Computed values

Within transition-state theory on r²SCAN+rVV10 (no better than guessing on published processes), the initial uptake of tricarbonyl(2,3-dimethylbutadiene)ruthenium with no inhibitor on Ru(0001) (bare) versus a-HfO2 with 6.7 F nm⁻² (precursor supplied at 10 Pa) (remark: this method missed its lab check on sticking probabilities; first steps on ideal surfaces, not a film's selectivity; one patch of a glass that a learned potential made; the slab has a lower form; this approach missed its lab check on selectivity; uptake on Ru(0001) may be too high) is found to have a log10 of the uptake rate on Ru(0001) over that on fluorinated HfO2 (150 °C) of 8.0, a log10 of the uptake rate on Ru(0001) over that on fluorinated HfO2 (250 °C) of 7.5 and a log10 of the uptake rate on Ru(0001) over that on fluorinated HfO2 (350 °C) of 7.2.